{"formula": "amorphous phase of ZrO2", "case": "one He atom, at rest in the deepest energy well of a single cell, centered 2.2 Å from the closest atom of the undisturbed matrix, with a closest contact of 2.33 Å between He and O", "xc": "r2SCAN+rVV10", "remark": "a learned potential made the glass", "highest harmonic vibrational wavenumber of the guest in the rigid glass [cm-1]": 470, "harmonic vibrational frequency of the guest's 2nd highest mode with the glass atoms frozen [cm-1]": 290, "3rd highest harmonic vibrational wavenumber of the guest in the rigid glass [cm-1]": 180}
{"formula": "3C-gallium monophosphide", "case": "Li at the Ga position, most stable configuration of each charge state", "xc": "DD-r2SCAN", "remark": "not checked against measurements", "one third of the trace of the isotropic elastic dipole tensor, Tr(P)/3, in the -2 charge state with the Fermi energy at the valence-band edge (positive if the defect expands the lattice) [eV]": 0.2}
{"formula": "Ru(0001) with a quarter monolayer of atomic oxygen adsorbed at hcp hollows in a (2×2) arrangement", "case": "C atom (in C2H5; bonded to 3 H and C) of reacted GaEt3 (split into C4H10Ga (on Ru) and C2H5 (on Ru)), at a coverage of 0.99/nm²", "xc": "RPBE ΔSCF on r2SCAN+rVV10 geometries", "remark": "its lab check passed, but had no case like this; other products may be lower", "EB(C 1s) (EF = 0, calibrated to one experimental line) [eV]": 283.80}
{"formula": "gas-phase reaction CH3C(O)NCH2 → CH2NCO + CH3", "xc": "a collision-limit estimate on CCSD(T)//PBE0-D3(BJ) with Lindemann falloff", "remark": "not checked against measurements", "log10 of the upper limit to the rate constant in s⁻¹ at 300 °C in 100 Pa of N2": -8.6}
{"formula": "bare Cu(111)", "case": "I atom (bonded to 3 Cu of the surface; one of 2 alike) of intact adsorbed SiH2I2, coverage 1.14 per nm²", "xc": "r2SCAN+rVV10", "remark": "partly dissociated, with a bond stretched by over 18%; at best metastable, as a reacted form is lower", "minimum I–Cu bond distance to the substrate [Å]": 2.64, "d_max(I–Cu_surf) [Å]": 2.94, "z coordinate relative to the highest non-hydrogen atom of the slab without adsorbate [Å]": 2.3}
{"formula": "AlCl on Ni(111)", "case": "0.85 nm² surface supercell", "xc": "rev-vdW-DF2", "remark": "not checked against measurements", "average chemisorption or physisorption energy per adsorbate at 1.2 per nm², negative if bound [eV]": -2.95, "average chemisorption or physisorption energy per adsorbate at 3.5 per nm², negative if bound [eV]": -3.04, "average chemisorption or physisorption energy per adsorbate at 4.7 per nm², negative if bound [eV]": -3.05, "average chemisorption or physisorption energy per adsorbate at 5.9 per nm², negative if bound [eV]": -3.06, "average chemisorption or physisorption energy per adsorbate at 7.1 per nm², negative if bound [eV]": -3.08, "average chemisorption or physisorption energy per adsorbate at 8.3 per nm², negative if bound [eV]": -3.03}
{"formula": "Pca2₁ ZrO2 with 6.25% Sc on cation sites, compensated by vacancies on 1.56% of O sites", "case": "epitaxially strained to the (111) plane of the polar phase at +2% biaxial strain, in its own lowest-energy orientation, single Zr30Sc2O63 SQS", "xc": "r2SCAN+rVV10", "V per cation [Å³]": 34.63, "in-plane film stress, averaged over the two in-plane directions (tensile > 0) [GPa]": 5.8}
{"formula": "solid Al2(dmae)2Cl4", "case": "molecular crystal, SG P21/c, 2 f.u./primitive cell, hypothetical packing modeled on the Ga analog", "xc": "PBE0-D4//rev-vdW-DF2", "remark": "the same calculation in rev-vdW-DF2 missed its lab check on differences between like compounds; melting and decomposition are ignored; this method overstates metal-organics' vapor pressures, on average over tenfold", "log10 vapour pressure (Pa) at 25 °C": -7.2, "log10 vapour pressure (Pa) at 225 °C": 2.0, "log10 vapour pressure (Pa) at 275 °C": 3.3, "log10 vapour pressure (Pa) at 325 °C": 4.3, "temperature giving 1 Torr saturation vapor pressure over the solid [K]": 502}
{"formula": "a-Ta2O5 (4.7 OH/nm²)", "case": "reaction C3H9OSi* + H2 → C3H10OSi + H* at a full inhibitor layer of (dimethylamino)trimethylsilane (bound by SiMe3(NMe2) + H* → SiC3H9* + C2H7N; 3.9 per nm²), 1.27 nm² supercell, gas pressure 10 Pa", "xc": "transition-state theory on rev-vdW-DF2//r2SCAN+rVV10", "remark": "r2SCAN+rVV10 missed its lab check on layers' densities and losses; one patch of a glass that a learned potential made; the loss may only thin the layer; the slab has a lower form", "log10 of the net rate per site in s⁻¹ at 150 °C, for this reaction in the absence of competing ones": -17.2, "log10 of the net rate per site in s⁻¹ at 250 °C, for this reaction in the absence of competing ones": -13.4, "log10 of the net rate per site in s⁻¹ at 350 °C, for this reaction in the absence of competing ones": -10.8, "log10 of the net rate per site in s⁻¹ at 450 °C, for this reaction in the absence of competing ones": -8.9}
{"formula": "the reaction Mo(cyclo[C(CHCH3)CHCHCHCHCH])* → Mo* + cyclo[C(CHCH3)CHCHCHCHCH]* on Mo(110)", "xc": "optB88-vdW//rev-vdW-DF2", "remark": "this method puts whole depositions too far uphill", "reaction energy for separately adsorbed reactants and products [eV]": -0.22}
{"formula": "m-HfO2 (space group P21/c) with substitutional Nb at 3.12% of cation sites and N at 1.56% of anion sites", "case": "stress-free, Hf31NbO63N SQS supercell, one configuration", "xc": "LDA", "remark": "not checked against measurements", "direction-averaged optical permittivity": 5.10}
{"formula": "the aqueous cleavage of the Si-Si bond of SiH3-SiH3 (a cluster model of silicon) by HF", "case": "3 further explicit waters, etchant at 1 mol/L, associative path", "xc": "ωB97M-V/SMD//B3LYP-D4", "remark": "this method missed its lab check", "ΔG of the reactant complex vs. separated reactants (25 °C) [kJ/mol]": 28.9, "free energy of the adduct intermediate relative to the isolated reactants at 25 °C [kJ/mol]": 85.7, "ΔG‡ of TS2 for Si–Si scission with 2 H transfers at 25 °C, measured from the separated reactants [kJ/mol]": 108.3, "relative free energy of the product complex (PC) at 25 °C, with the sum of the isolated reactants set to zero [kJ/mol]": -65.5}
{"formula": "amorphous multicomponent oxide with In, Ga and Zn cations in a mole ratio of 4:2:3", "case": "O atom (bonded to 2 In and 1 Zn; 3.82 Å from the defect) at interstitial H (charge -1; as a hydroxyl; nearest metals Zn at 2.3 Å, Ga at 2.3 Å, Zn at 2.6 Å, Zn at 2.7 Å and In at 2.7 Å)", "xc": "r²SCAN", "remark": "not checked against measurements; a learned potential made the glass; metals trap two of the electrons, and in HSE06 such forms are almost never as stable as charge +1; without the cell's charged background, about 0.2 eV higher per unit of positive charge; with the core hole its sign may differ", "initial-state O 1s core-level binding energy shift relative to the O average in the defect-free film [eV]": -0.01, "initial-state chemical shift of the O 1s XPS binding energy from the same atom's defect-free value [eV]": -0.16}
{"formula": "monoclinic HfO2(-111) hydroxylated to 2.3 bridged and 2.3 terminal OH groups/nm²", "case": "Si atom (in C3H9Si; bonded to 3 C, and to O of the surface) of the adsorbed product of the step O-H* + SiMe3Cl → O-SiMe3* + HCl, at a coverage of 0.76/nm²", "xc": "r2SCAN on r2SCAN+rVV10 geometries", "remark": "the product may have lower forms", "atoms-in-molecules (AIM) charge on Si in the ground state [e]": 2.91, "q_Bader(Si) with the core hole (hole charge included) [e]": 2.26, "increase in the adsorbate's Bader electron population with the core hole (an overestimate of the charge transfer)": 0.24}
{"formula": "dissociation of adsorbed CHNH into HCN* and H* on Si-terminated t-WSi2(112) (tetragonal)", "xc": "harmonic transition-state theory on RPBE//rev-vdW-DF2", "remark": "the surface itself rearranges", "log10 of the reverse reaction rate per site in s⁻¹ at unit coverages and 300 °C": 3.5}
{"formula": "a-Al2O3 (7.2 OH/nm²)", "case": "1,3-diisopropylimidazol-2-ylidene adsorbed, 2.22 nm² surface unit cell", "xc": "transition-state theory on HSE06-D3(BJ)//r2SCAN+rVV10", "remark": "not checked against measurements; one patch of a glass that a learned potential made; the slab has a lower form", "Arrhenius Ea for molecular desorption at 250 °C [eV]": 1.98, "log10 of the molecular desorption rate constant in s⁻¹ at 150 °C": -4.6, "log10 of the molecular desorption rate constant in s⁻¹ at 250 °C": -0.1, "log10 of the molecular desorption rate constant in s⁻¹ at 350 °C": 3.0, "log10 of the molecular desorption rate constant in s⁻¹ at 450 °C": 5.2}
{"formula": "solid LaF3", "sg": "P-3c1", "case": "etch reaction LaF3(s) + CH4(g) → LaF2(CH3)(g) + HF(g)", "xc": "ωB97M-V//r2SCAN+rVV10", "remark": "only r2SCAN+rVV10 has a lab check's verdict", "overall reaction energy, normalised to the number of atoms removed [eV]": 7.57}
{"formula": "a-SiO2 with 4.1 OH/nm²", "case": "etch step (*O)3SiF + HF(g) → (*O)2SiF2 + *OH (HF breaking the Si-O back bond, with a neighbouring group of the surface as the proton's relay), initial bond lengths at one Si site: Si–F 1.58 Å, Si–O 1.60, 1.61, 1.63 Å, cell area 1.45 nm²", "xc": "r2SCAN+rVV10", "remark": "one patch of a glass that a learned potential made; one site of one small amorphous model; the reference surface relaxed to a lower form; the surface is metastable, as it has a lower form", "lower limit of the imaginary vibrational frequency at the transition state [cm-1]": 436}
{"formula": "β-gallia", "sg": "C2/m", "case": "K at the Ga position, most stable configuration of each charge state", "xc": "HSE", "remark": "not checked against measurements", "relaxation volume of the defect with charge -2, electron chemical potential at the VBM [Å³]": 18.3, "relaxation volume for q = -2, EF at the CBM [Å³]": 3.5, "formation energy shift per percent of tensile biaxial (001) strain, q = -2, at EF = EV [meV/%]": -329, "dE_f/dε (uniaxial stress ∥ [100], tensile ε > 0, q = -2, EF = E_VBM) [meV/%]": -64}
{"formula": "O/TiN(111) (1 ML in bulk-continuation N sites, 1/3 of the O present as OH)", "case": "F atom (bonded to Mo; F-Mo 1.85 Å; one of 2 alike) of intact adsorbed MoF6, at a coverage of 1.08/nm²", "xc": "PBEsol ΔSCF on r2SCAN+rVV10 geometries", "remark": "its lab check passed, but had no case like this; an idealized termination; may be in another magnetic state; a bond of the surface opens; a charge-transfer final state, so the main line may lie higher", "EB(F 1s) (EF = 0, calibrated to one experimental line) [eV]": 683.71}
{"formula": "gas-phase reaction CH3CH(CH3)NCCH2 → CH3CHCH3 + CH2CN", "xc": "a collision-limit estimate on PBE0-D3(BJ) with Lindemann falloff", "remark": "not checked against measurements", "log10 of the upper limit to the rate constant in s⁻¹ at 300 °C in 100 Pa of N2": -0.8}
{"formula": "gas-phase reaction TiCp2Cl2 + H2 → TiCpHCl2 + CpH", "xc": "ωB97M(2)//PBE0-D3(BJ)", "remark": "not checked against measurements", "enthalpy of reaction at 298 K [kJ/mol]": 135.9}
{"formula": "Pca2₁ HfO2 with 3.12% Be on cation sites, compensated by vacancies on 1.56% of O sites", "case": "(111) film, εxx = εyy = 0%, single SQS cell (Hf31BeO63)", "xc": "r2SCAN+rVV10", "V per cation [Å³]": 33.09, "mean anion polar displacement (fluorite reference) [Å]": 0.268, "in-plane film stress, averaged over the two in-plane directions (tensile > 0) [GPa]": -0.3}
{"formula": "isolated neutral Nb–La atom pair", "case": "putative electronic ground state", "xc": "scalar-relativistic r2SCAN", "highest occupied molecular orbital (HOMO) energy at r = 0.35 Å [eV]": -3.65, "highest occupied molecular orbital (HOMO) energy at r = 0.4 Å [eV]": -4.35, "highest occupied molecular orbital (HOMO) energy at r = 0.45 Å [eV]": -3.75, "highest occupied molecular orbital (HOMO) energy at r = 0.5 Å [eV]": -4.54, "highest occupied molecular orbital (HOMO) energy at r = 0.6 Å [eV]": -3.09, "highest occupied molecular orbital (HOMO) energy at r = 0.7 Å [eV]": -3.77}